| crystal | space group | method | remark | E$_{mix}$ (ref. SnMoSe$_4$ and SnMoS$_4$, both P21/m) [meV/atom] |
|---|---|---|---|---|
| SnMoSe2S2 | Pm | LDA | doubtful: it includes the strain energy of another functional's geometry | 3.879 |
| SnMoSeS$_3$ | Pm | revPBE | doubtful: it includes the strain energy of another functional's geometry | -4.764 |